At the one-shot HSE06 on r²SCAN+rVV10 orbitals and geometries level, a free-standing (010) film of 6 cation layers cut from polar orthorhombic (Pca21) HfO2 (polar axis c, 2×1 cell, bare, doped with 2 La for Hf and 1 O vacancy per 53 Å² cell, dopants in the second cation layer at the face with the higher vacuum level before doping) (remark: the same calculation in r2SCAN+rVV10 missed its lab check; includes the doped film's leaving its phase with the dopants in the middle) shows a segregation energy from the film's middle (negative if favorable) of -0.168 eV per La.